Computed values

r2SCAN+rVV10 gives the reaction Nb-O + NH3 → Nb-NH2 + H-O of one molecule with one Nb-O bond in amorphous phase of Nb₂O₅ (at one typical 2.05 Å bond of the attacked NbO7 unit, leaving O shared by 2 Nb with a bond angle of 110°, molecule adjacent prior to reaction) (remark: a learned potential made the glass; other bonds change too) a Bader atomic charge Q of the attacked niobium centre of 2.85 e, an atoms-in-molecules (AIM) net charge of the leaving oxygen of -1.05 e, a Bader charge of the nitrogen from the molecule of -1.24 e and a net Bader charge on the transferring H of 0.46 e.